compound  symmetry  system  method  remark  result
SiGe  No. 160  +2.4% biaxial strain parallel to (0001), zero out-of-plane strain  PBE  -  energy relative to the unstrained cell 14.27 meV/atom; mean in-plane stress, positive in tension 4.078 GPa
La-Mn-Ag compound LaMn₂Ag₃  No. 191  -  MACE-MPA-0 (machine-learned potential)  without LO-TO splitting  highest zone-center phonon frequency 214 cm⁻¹
SnSi2C3  I-4m2  -  PBEsol  -  bulk modulus 189 GPa
NbAsP  Cm  at 4 GPa  PBE  doubtful: the average over energy may be far from the value at the Fermi level itself, and can even change the other way  density of states within about 0.4 eV of the Fermi level 0.146 states/eV per atom
tantalum tungsten arsenide TaWAs₂  No. 25  -1.2% isotropic strain within the (100) plane  PBEsol  -  density of states within about 0.2 eV of the Fermi level 0.396 states/eV per atom; mean Fermi velocity 4.381 10⁵ m/s; energy relative to the unstrained cell 5.738 meV/atom; mean in-plane stress, positive in tension -4.774 GPa
half-Heusler TaFeSb  -  +1.5% [110] uniaxial strain  GW (G0W0@PBE)  -  calculated smallest direct gap 0.977 eV
Ge₅Si₇  No. 25  -  AM05  -  hole mass (harmonic mean over directions) 0.163 m_e
ZrTiO4  Pmn21  +1.6% biaxial strain in the (010) plane, other dimensions held  PET-OMat-S+D3(BJ) (machine-learned potential)  -  energy relative to the unstrained cell 7.966 meV/atom; mean in-plane stress, positive in tension 4.035 GPa